When an amorphous oxide with a metal composition of In:Ga:Zn = 3:2:1 (pristine) is calculated with LAK on r2SCAN geometries (remark: such values missed their lab check, which had only other elements; a learned potential made the glass), the mean size of the quadrupole coupling C_Q of ¹¹⁵In (mean over 8 quenched samples) is 203 MHz, the mean size of the quadrupole coupling C_Q of ¹¹⁵In (lowest of 8 quenched samples) is 186 MHz, the mean size of the quadrupole coupling C_Q of ¹¹⁵In (highest of 8 quenched samples) is 219 MHz and the scatter (1σ) of the mean size of the quadrupole coupling C_Q of ¹¹⁵In (over 8 quenched samples) is 13 MHz.